crystal; system; functional; remark; final-state (screening) contribution to the O 1s binding energy shift from the substrate line [eV]
hydroxyl-terminated wurtzite ZnO(0001) with bridging OH at a surface density of 5.6 nm⁻²; "surface O atom (bonded to 2 Zn, and to Zn of the adsorbate; 0.2 Å above the adsorbate-free surface's top heavy atom) beside the adsorbed product of the step O-ZnMe* + H2O → O-Zn(OH)* + CH4 (earlier: ZnMe2 binds at O-H and loses Me as CH4), areal coverage of 0.92 per square nanometer"; r2SCAN ΔSCF on r2SCAN+rVV10 geometries; "its lab check passed, but had no case like this; the slab has an unscreened polarization field; the product may have lower forms"; -0.10